DFT results

| compound | symmetry | functional | result |
|---|---|---|---|
| Y3Mn3Ga2B | P-62m | r2SCAN | largest atomic moment 3.78 μB; magnetisation 0.00 T; size of the spin polarisation at Fermi level 0.0 %; lead of parallel spins over the best other order -143 meV per magnetic atom |
| orthorhombic AlCrF₅ | Cmmm | r2SCAN+U | largest atomic moment 2.84 μB; magnetisation 0.00 T |